Calculations on B4As3P (Cm) with MS-B86bl yield a mixing energy relative to BP and BAs in the P63mc structure of 13.24 meV per atom.
Calculations on B2AsP (Pmc21) with PET-MAD-S 1.6 (machine-learned potential) yield a mixing energy relative to BP and BAs in the P63mc structure of 15.35 meV per atom.